Within r2SCAN meta-GGA, Hf5Sn3H8 [P4/mmm] is found to have a theoretical density of 10.10 g/cc, a formation energy ΔEcp relative to the most competing phases of 30 meV atom⁻¹, a cohesive energy per atom of 4.19 eV atom⁻¹ and a DOS(EF) of 0.18 per eV per atom. Na2SnTeO6 [R3] was studied in r2SCAN+rVV10, where its theoretical density equals 5.04 g/cc and its cohesive energy per atom equals 4.27 eV atom⁻¹. TiMo2AlC2 [P63/mmc] was studied in r2SCAN meta-GGA, where its theoretical density equals 6.67 g/cc, its formation energy ΔEcp relative to the most competing phases equals 5 meV atom⁻¹, its cohesive energy per atom equals 6.31 eV atom⁻¹ and its DOS(EF) equals 0.48 per eV per atom. Mg2Pt2GeSi [P21/m] was studied in DFT-LDA, where its theoretical density equals 9.34 g/cc and its DOS(EF) equals 0.30 per eV per atom.